DFT results

Compound; System; Theory; Effective coordination number of Ge; Mean bond length of Ge [Å]; Effective coordination number of Zr; Mean bond length of Zr [Å]; Effective coordination number of O; Mean bond length of O [Å]
ZrO2:Ge (Pca2₁, Ge on 6.25% of cation sites); (111) epitaxial film, -1% biaxial strain, alloy modeled by one Zr30Ge2O64 SQS; r2SCAN+rVV10; 5.4; 1.905; 6.5; 2.129; 3.2; 2.109